| crystal | system | theory | remark | transition level above valence band of 4H-SiC (-1/-2) [eV] | transition level above valence band of 4H-SiC (-2/-3) [eV] |
|---|---|---|---|---|---|
| Si vacancy with added H near the interface of nitrided SiO2 on 4H-SiC(11-20) | depth 2.2 Å in 4H-SiC, interface 1 | TASK | one site in one model; the same calculation in HSE06 missed its lab check | 1.91 | 2.49 |